Zr3Si (space group I4/mmm, no. 139) | N12 | formation energy -0.4 eV per atom; vs experimental value: Zr3Si (P42/n): formation enthalpy -52 kcal/mol, or -0.564 eV/atom (single crystal, 298.15 K)
LaLuAg2Cu2Zn6 (space group Imm2, no. 44), -1.6% (010) biaxial strain | SevenNet-l3i5 (machine-learned potential) | lowest optical phonon at the zone centre (negative if imaginary) 41.47 cm⁻¹
K2NaH2F (space group Cmcm, no. 63) | DFT (PBEsol) | electron effective mass 0.93 electron masses
B5P2AsBiSb (space group P1, no. 1) | DFT (PBEsol) | mean electronic relative permittivity 11.80 | long-wavelength refractive index (mean over directions) 3.435
Y3ScO6 (space group R-3, no. 148) | r2SCAN+D3(BJ) | theoretical smallest direct gap 5.239 eV
TbOF (space group P4/nmm) | HLE17 | theoretical band gap 0.0 eV
Ti2Ge (space group I4/mcm, no. 140) | rev-vdW-DF2 | lowest optical phonon at the zone centre (negative if imaginary) 108.7 cm⁻¹
CaSn2S3 (space group I4/mmm, no. 139) | DFT (PBEsol) | elastic constant C44 17.70 GPa | Poisson's ratio (Hill average) 0.273 | longitudinal speed of sound in a polycrystal 4.852 km/s | transverse speed of sound in a polycrystal 2.711 km/s | elastic Debye temperature 314.0 K
InSbS3 (space group Cmc2_1, no. 36), same cell size and shape as InSbSe3 | HISS | theoretical smallest direct gap 1.877 eV
RhAl5 (space group P4/mmm, no. 123) | HSE06 hybrid DFT | theoretical band gap 0.0 eV
RbKAuP (space group P21/m) | r2SCAN meta-GGA | electron effective mass 0.33 electron masses
NiHfN2 (space group I41/amd) | HSE06 hybrid DFT (remark: not the ground state; doubtful) | formation energy -0.7 eV per atom
ZnPbAs2 (space group I-42d, no. 122) | r2SCAN meta-GGA (remark: metallic, and in good metals electrons carry most of the heat; the lattice part leaves out scattering by electrons, so may be too high) | lowest optical phonon at the zone centre (negative if imaginary) 50.18 cm⁻¹ | mean lattice thermal conductivity at 300 K 8.999 W/(m K) | lattice thermal conductivity across the c axis at 300 K 9.025 W/(m K) | lattice thermal conductivity along the c axis at 300 K 8.946 W/(m K) | mean lattice thermal conductivity at 300 K with a single isotope of each element 9.055 W/(m K)
Mg2Cd2Zn2Te5Se (space group C2, no. 5) | DFT (PBEsol) | bulk modulus 44 GPa
BaSrPd2Ge6 (space group Amm2, no. 38) | HSE06 hybrid DFT | volume 21 Å³ per atom
AgIn4AlTe8 (space group P-42m) | r2SCAN meta-GGA | electron effective mass 0.14 electron masses
Au4SbPBi2 (space group I-4, no. 82) | DFT (PBEsol) | formation energy 0.1 eV per atom
VNiAs (space group P-62m, no. 189) | DFT (PBEsol) (remark: without LO-TO splitting) | highest zone-center phonon 313 cm⁻¹
TaNiCuAl (space group F-43m, no. 216) | WC | theoretical band gap 0.0 eV
BaIn2P2 (space group R-3m, no. 166) | r2SCAN meta-GGA | formation energy -0.8 eV per atom
Sc4O2SbTe (space group P-6m2, no. 187) | HSE06 hybrid DFT (remark: doubtful: it includes the strain energy of another functional's geometry) | formation energy -1.8 eV per atom
Ba3In2O6 (space group I4/mmm, no. 139) | rSCAN (remark: doubtful: it includes the strain energy of another functional's geometry) | formation energy -2.4 eV per atom
KAlSbH (space group R3m, no. 160) | r2SCAN meta-GGA (remark: without LO-TO splitting) | highest zone-center phonon 1606 cm⁻¹
AlB2-type TiB2 | DFT (PBEsol) (remark: doubtful: two programs disagree under PBEsol) | resistivity from phonons at 300 K (in the basal plane) 5.947 μΩ cm | resistivity from phonons at 300 K (along c) 7.492 μΩ cm; vs experimental value: resistivity 9 μΩ cm (298 K), resistivity 6.5 μΩ cm (single crystal, along c, 293 K)
In3GaAlSb5 (space group Imm2) | DFT (PBEsol) | volume 32 Å³ per atom
ZrMoS4 (space group Pmmn) | HSE06+D3(BJ) | shear modulus (Hill average) 30.26 GPa | Young's modulus (Hill average) 77.57 GPa | Poisson's ratio (Hill average) 0.282
Hf3ZrAl2 (space group P-3m1, no. 164), same cell size and shape as Hf3NbAl2 | r2SCAN meta-GGA | resistivity times mean free path, ρλ (along c) 9.050 10⁻¹⁶ Ω m²
DyCoSi3 (space group I4mm, no. 107), same cell size and shape as DyIrSi3 | HSE06 hybrid DFT | density of states within about 0.2 eV of the Fermi level 0.246 states/eV per atom | spin polarisation near the Fermi level -1.89 % | largest spin moment on one atom 5.034 μB
GaAlN2 (space group P-4m2, no. 115), P = 7.5 GPa | SG4 | theoretical band gap 2.9 eV
Fe2O5 (space group C2/m) | PET-OMat-S (machine-learned potential) (remark: not the ground state) | lowest optical phonon at the zone centre (negative if imaginary) 143.2 cm⁻¹
rocksalt InAs (space group Fm-3m, no. 225), +2% (001) biaxial strain | vdW-DF3-opt2 | density of states within about 0.2 eV of the Fermi level 0.622 states/eV per atom | mean Fermi velocity 7.979 10⁵ m/s | energy relative to the unstrained cell 7.946 meV/atom | mean in-plane stress, positive in tension 2.687 GPa
TaRhNi (space group P6_3/mmc, no. 194) | DFT-LDA | volume 13 Å³ per atom